DFT results

Pt$_3$PdNi$_4$ (P4mm), (110) slab, 7.6 Å thick film
functional: r2SCAN
net moment: 0.6 μB/atom

Hf$_2$N$_2$Se (P6$_3$/mmc), (11$\bar{2}$0) slab, 5.4 Å thick film
functional: HSE06
calculated smallest direct gap: 2.270 eV

Sc$_3$Pt$_7$Si$_4$ (P$\bar{1}$), neutral Pt vacancy (next to 5 Pt, 4 Sc and 3 Si), 28-site supercell
functional: r²SCAN-L
density of states within about 0.4 eV of the Fermi level: 0.473 states/eV per atom

Ba4TeSe3S4 (Cm)
functional: r²SCAN+D3(BJ)
hole mass (harmonic mean over directions): 0.631 m_e
energy of mixing from BaSeS and BaTeS in the Cmcm structure: 2.389 meV/atom

Cr3C2 (Cmcm), (110) surface, 8.0 Å film
functional: PBEsol
density of states within about 0.2 eV of the Fermi level: 0.964 states/eV per atom

HfTi$_2$VSe$_8$, substitutional I on the Se site (next to 1 Hf and 2 Ti) in a sheet, sublattice concentration 1/16
functional: PBEsol
remark: doubtful
work function: 5.3 eV

CdSn3Se4 (P4/mmm), (110) surface, 8.8 Å film
functional: HSE06
ionization energy: 4.1 eV

SnSe$_5$ (C2/m), 2D sheet, 1 monolayer
functional: r2SCAN
calculated band gap: 0.9 eV

Y$_3$Sc$_3$SiSe$_3$S$_2$ (P1)
functional: PET-MAD-S 1.6 (machine-learned potential)
bulk modulus: 78 GPa

HgSe (Pmn2$_1$), (100) slab, 7.9 Å thick film
functional: sX-LDA
remark: doubtful: a label or description may not fit the structure that was computed
calculated band gap: 1.0 eV
experimental value: bulk HgSe (F-43m): band gap = 0.0 eV (zero-gap material)

BaCu2Si (R-3m), neutral Si vacancy, 32-atom cell, from the pure elements
functional: r2SCAN
defect formation energy: 2.7 eV

SrMgH$_4$ (Cmc2$_1$), (010) slab, 13.3 Å thick film
functional: HSE06
electron affinity: 1.7 eV